Simulation summary

formula, system, method, remark, result
interstitial O near the a-Al2O3/a-SiO2 interface, "interface 2, 0.5 Å into a-Al2O3, charge +1: bonded to 1 O + 1 Si, charge -2: bonded to 1 Al + 1 Si", HSE06, one site in one model; not converged with the cell's size; this method missed its lab check, thermodynamic transition level ε(+1/0) relative to the valence band maximum of amorphous Al2O3 1.09 eV; E_CBM(a-Al2O3) − ε(+1/0) 4.35 eV; thermodynamic transition level ε(+1/0) relative to the valence band maximum of amorphous SiO2 1.57 eV; E_CBM(a-SiO2) − ε(+1/0) 5.90 eV
interstitial N near the a-Al2O3/a-InGaZn4O7 interface, "a-InGaZn4O7, 1.7 Å from interface 1, bonding 1 Al + 2 O (charge +3) / 1 O + 3 Zn (charge -1)", HSE06, one site in one model; one charge is only metastable; the glass itself may hold the carrier; not converged with the cell's size; its depth differs with its charge; this method missed its lab check, thermodynamic transition level ε(+2/0) relative to the valence band maximum of amorphous Al2O3 2.33 eV; E_CBM(a-Al2O3) − ε(+2/0) 3.11 eV
O vacancy near the o-Hf0.5Zr0.5O2(100)/a-Al2O3 interface, "2.1 Å from interface 2 on the o-Hf0.5Zr0.5O2 side, site with 1 Hf and 2 Zr neighbours", HSE06, one site in one model; this method missed its lab check, thermodynamic transition level ε(+1/0) relative to the valence band maximum of amorphous Al2O3 3.41 eV; E_CBM(a-Al2O3) − ε(+1/0) 2.02 eV; CTL (0/-2) relative to the o-Hf0.5Zr0.5O2 VBM 5.09 eV; ε(0/-2) below the CBM of orthorhombic Hf0.5Zr0.5O2 0.47 eV; thermodynamic transition level ε(0/-2) relative to the valence band maximum of amorphous Al2O3 4.58 eV; E_CBM(a-Al2O3) − ε(0/-2) 0.86 eV
a C vacancy near the interface of Al2O3 on 4H-SiC(0001), "1.4 Å into the 4H-SiC from interface 1, the Si face, (0001), of 4H-SiC against Al2O3, at a site bonded to 4 Si", HSE06, one site in one model; a metastable level; the defect moves or rebonds away from this site; this method missed its lab check, thermodynamic transition level ε(+1/0) relative to the valence band maximum of amorphous Al2O3 3.39 eV; E_CBM(a-Al2O3) − ε(+1/0) 2.05 eV